Task: estimate the PBEsol result for Ag5Au6Ge (space group Immm).
Answer: Debye temperature from elastic wave velocities 166.1 K